Q: What does r²SCAN give for Sr7CaSb2As2 (Immm) (close pair)?
A: The shortest Ca···Ca pair distance d_min is 3.551 Å.

Task: estimate the r²SCAN result for barium calcium silicide (Ba5CaSi12) (C2/m, no. 12) (large pair separation).
Answer: shortest Ca···Ca pair distance d_min 6.552 Å

Q: What does r²SCAN give for intermetallic Ta8CaPd7 (Cm, no. 8) (close dopant pair)?
A: The shortest Ca···Ca pair distance d_min is 2.950 Å.

Q: What does r²SCAN give for intermetallic CaLa13Zr2 (Amm2, no. 38) (pair arrangement: intermediate)?
A: The shortest Ca···Ca pair distance d_min is 6.331 Å.